Simulation summary

formula; system; method; remark; zinc-67 quadrupolar coupling C_Q [MHz]
InGaZnO4 (amorphous, low density, 5.53 g/cm³); "Zn atom (bonded to 4 O; 2.81 Å from the defect) at interstitial H (charge +1; as a hydroxyl; nearest metals Zn at 2.3 Å, Ga at 2.5 Å, In at 2.6 Å, Zn at 2.8 Å and In at 2.9 Å)"; LAK on r²SCAN geometries; "such values missed their lab check; a learned potential made the glass"; -11.7